According to RPBE ΔSCF on r2SCAN+rVV10 geometries, a surface Co atom (bonded to 7 Si, and to In of the adsorbate; 0.6 Å below the adsorbate-free surface's top heavy atom; one of 3 alike) beside reacted InMe3 (split into CH3In (on Co and Si), CH3 (on Co and Si) and CH3 (on Si)) on uncovered (111) face of CoSi<sub>2</sub> with a terminal silicon–cobalt–silicon trilayer (coverage 0.91 per nm²) (remark: its lab check passed, but had no case like this; other products may be lower) has a ΔBE(Co 2p3/2) vs. the substrate peak of -0.22 eV. According to RPBE ΔSCF on r2SCAN+rVV10 geometries, a Co atom (bonded to 4 C and Co, and to Ru and Al of the surface) of intact adsorbed dicobalt hexacarbonyl tert-butylacetylene on pristine RuAl (110) facet (coverage 1.00 per nm²) (remark: not checked against measurements; partly dissociated, with a bond stretched by over 18%; at best metastable, as a reacted form is lower; less sure for a transition metal in a compound) has a core-level Co 2p3/2 binding-energy shift (relative to Co bonded to 5 C and Co in gaseous CCTBA, after adding the adsorbate-free surface's work function) of -3.45 eV. According to r2SCAN ΔSCF on r2SCAN+rVV10 geometries, a surface Co atom (bonded to 9 Co, and to Ta of the adsorbate; 0.2 Å below the adsorbate-free surface's top heavy atom) beside the adsorbed product of the step TaCl5 → TaCl4* + Cl* on bare Co(0001) (coverage 1.19 per nm²) (remark: its lab check passed, but had no case like this; the product may have lower forms; about the mean of a spin-split line) has a ΔBE(Co 2p3/2) vs. the substrate peak of 0.29 eV, a Co 2p3/2 BE shift from the substrate line (initial-state part only) of 0.10 eV and a final-state term of ΔE<sub>B</sub>(Co 2p3/2) relative to the substrate peak of 0.19 eV. At the r2SCAN ΔSCF on r2SCAN+rVV10 geometries level, a Co atom (bonded to N and 3 C) of intact adsorbed Co(CO)3(NO) on clean Rh(111) (coverage 1.01 per nm²) (remark: not checked against measurements; at best metastable, as a reacted form is lower; less sure for a transition metal in a compound) shows a work-function-corrected Co 2p3/2 binding-energy shift (φ of the adsorbate-free surface added) relative to Co coordinated by N and 3 C in the free Co(CO)<sub>3</sub>(NO) molecule of -3.55 eV, an initial-state part of the Co 2p3/2 shift (relative to Co bonded to N and 3 C in gaseous Co(CO)3(NO), after adding the adsorbate-free surface's work function) of -0.83 eV and a final-state (screening) part of the Co 2p3/2 shift (relative to Co bonded to N and 3 C in gaseous Co(CO)3(NO), after adding the adsorbate-free surface's work function) of -2.72 eV. At the PBEsol ΔSCF on r2SCAN+rVV10 geometries level, a Co atom (in C12H10Co2O6; bonded to 6 C and Co) of reacted dicobalt hexacarbonyl tert-butylacetylene (rearranged) on hydroxylated monoclinic ZrO2(-111), with 4.5 bridging OH per nm² (coverage 0.75 per nm²) (remark: not checked against measurements; other products may be lower; less sure for a transition metal in a compound) shows a core-level Co 2p3/2 binding-energy shift (relative to Co bonded to 5 C and Co in gaseous CCTBA) of -0.90 eV. At the HSE06 ΔSCF on r2SCAN+rVV10 geometries level, a Co atom (bonded to N and 3 C) of intact adsorbed Co(CO)3(NO) on monoclinic HfO<sub>2</sub>(-111) hydroxylated to 2.3 bridged and 2.3 terminal OH groups/nm² (coverage 0.76 per nm²) (remark: not checked against measurements; a bond of the surface opens; less sure for a transition metal in a compound) shows an E<sub>B</sub>(Co 2p3/2) − E<sub>B</sub>(Co 2p3/2 of gaseous Co(CO)<sub>3</sub>(NO), site bonded to N and 3 C) of -1.49 eV.